Simulation summary

crystal, case, functional, remark, longitudinal force constant ΦL(W–N) for the 2 N atoms nearest to W [eV/Å²], W–N stretching force constant for the 3rd to 4th nearest N atoms [eV/Å²]
zinc-blende BN, "substitutional tungsten on the boron site (WB), neutral, 1 unpaired electron", DFT-PBEsol, "from a small supercell, whose images affect the defect strongly; the force constants are rough; sensitive to a small gap between the defect's levels", 32.8, 25.2